orthorhombic Au3AgSn2 intermetallic in Cmcm, no. 63 | r2SCAN | ΔHf -0.06 eV/atom
monoclinic ordered Si0.25Ge0.75S in Cm, no. 8 | SevenNet-l3i5 (machine-learned potential) (remark: doubtful: it includes the strain energy of another functional's geometry) | ΔHf -0.28 eV/atom